* BiRuSb (P21/c), (100)-oriented surface, thickness t = 11.4 Å: HLE16 work function φ 4.83 eV
* YbCr2Si2 (I4/mmm), (100) surface, 3.7 Å film: PBEsol+SOC work function φ 4.13 eV
* Sr3MgIn2 (P4/mmm), (110) surface, 8.6 Å film: N12 work function φ 2.81 eV
* RbTeF6, (11-20)-oriented slab, about 8 Å thick, orientation given in the ordered crystal's axes, with chlorine in place of the outermost fluorine: DFT-PBEsol work function φ 6.82 eV
* Sn3CuAu2 (P6322), (11-20)-oriented surface, thickness t = 11.1 Å: r2SCAN+D3(BJ) work function φ 4.48 eV
* SrRuSi2 (P21/m), (010) surface, 8.1 Å film: HSE12s work function φ 3.34 eV
* NiY5Se4 (I4/m), (100)-oriented surface, thickness t = 8.9 Å: DFT-HSE06 work function φ 2.67 eV
* Cu2IrMg3 (P-3m1), (10-10)-oriented surface, thickness t = 11.4 Å: DFT-PBEsol work function φ 3.83 eV
* V2AlC, (11-20) film, about 7 Å thick (on the ordered crystal's own axes), with In for the outermost Al: HISS work function φ 3.71 eV
* PuB12 (Fm-3m), (001)-oriented surface, thickness t = 7.4 Å: PBEsol+SOC work function φ 5.15 eV
* Ti3Ni3GeSi2 (P-62m), (10-10) surface, 21.0 Å film: DFT-r2SCAN work function φ 3.57 eV
* Co2Zr2Sc3, (001)-oriented slab, about 15 Å thick, orientation given in the ordered crystal's axes, with lutetium in place of the outermost scandium: DFT-PBEsol work function φ 2.72 eV
* ordered Ba0.5Sr1.5Zn (P4mm), (110)-oriented surface, thickness t = 8.3 Å: DFT-PBEsol work function φ 2.73 eV
* PdScLiGe (F-43m), (110)-oriented surface, thickness t = 4.4 Å: HSEsol work function φ 3.18 eV
* Mg3PtPd, (001) film, about 9 Å thick ({110} on the underlying tetragonal axes), with Zn for the outermost Mg: DFT-HSE06 work function φ 4.53 eV
* MoW3Ta3 (R3m), (11-20)-oriented surface, thickness t = 11.3 Å: DFT-HSE06 work function φ 4.88 eV